Compound	Space group	Functional	Remark	Result
orthorhombic ordered Sn$_{0.1}$Si$_{0.5}$Ge$_{0.4}$	Imm2	GFN1-xTB (tight binding)	doubtful: the gap is so narrow that the bands may be crossed or inverted	theoretical band gap 0.08 eV
monoclinic Ba$_{2}$AgAuO$_{4}$	C2/m	GGA-PBEsol	-	formation energy -1.51 eV/atom
rhombohedral ZnLa$_{2}$VO$_{6}$	R-3	GGA-PBEsol	-	volume 11.8 Å³/atom
trigonal Ga$_{3}$Al$_{2}$BP$_{6}$	P3m1	GGA-PBEsol	-	transverse speed of sound in a polycrystal 3.951 km/s; elastic Debye temperature 491.6 K